Simulation summary

We ran r2SCAN on Pd5 Ru1 Si4 Ta2 in I4/mmm, tetragonal (remark: doubtful: the cell and its end members may not have kept one structure) and found that its excess enthalpy over a mechanical mixture of P4/mmm TaRu3Si2 and P4/mmm TaPd3Si2 is 23.71 meV per atom.